Calculations on BiLiF₄ (#166) with PET-MAD-S 1.6+D3(BJ) (machine-learned potential) yield a lowest optical phonon at the zone centre (negative if imaginary) of -199.9 cm⁻¹.
With PET-OMat-S (machine-learned potential), we obtain for Si5GeSb8 (Pm) a lowest optical phonon at the zone centre (negative if imaginary) of -47.28 cm⁻¹.
With PBEsol, we obtain for CsCl-type RuSi (+1.2% shear strain between [001] and [110]) a lowest optical phonon at the zone centre (negative if imaginary) of 224.0 cm⁻¹.
Calculations on an isolated sheet of CdMgBr₄ with PBE yield a lowest optical phonon at the zone centre (negative if imaginary) of 55.64 cm⁻¹.
Calculations on CuNaCl₂ (#38) with PET-OMAD-S (machine-learned potential) yield a lowest optical phonon at the zone centre (negative if imaginary) of -91.71 cm⁻¹.
Calculations on GaAlN₂ (#156) (-1% biaxial strain in the (11-20) plane) with r²SCAN yield a lowest optical phonon at the zone centre (negative if imaginary) of 190.3 cm⁻¹.
Calculations on BeCuP (#129) with PET-OMat-S (machine-learned potential) yield a lowest optical phonon at the zone centre (negative if imaginary) of -50.55 cm⁻¹.
With LDA, we obtain for GeSSe (#156) a lowest optical phonon at the zone centre (negative if imaginary) of 141.3 cm⁻¹.
Calculations on MoWS₄ (#187) (+1.5% uniaxial strain along [0001]) with PET-OMAD-S+D3(BJ) (machine-learned potential) yield a lowest optical phonon at the zone centre (negative if imaginary) of 34.13 cm⁻¹.
Calculations on Al3PAsSb (Imm2) with PBE yield a lowest optical phonon at the zone centre (negative if imaginary) of 72.87 cm⁻¹.
With PBE+D3(BJ), we obtain for TiAsCl (#156) (-1% biaxial strain in the (0001) plane) a lowest optical phonon at the zone centre (negative if imaginary) of 141.7 cm⁻¹.
Calculations on Be (P63/mmc) (+1.6% biaxial strain in the (0001) plane, other dimensions held) with optB86b-vdW yield a lowest optical phonon at the zone centre (negative if imaginary) of 457.1 cm⁻¹.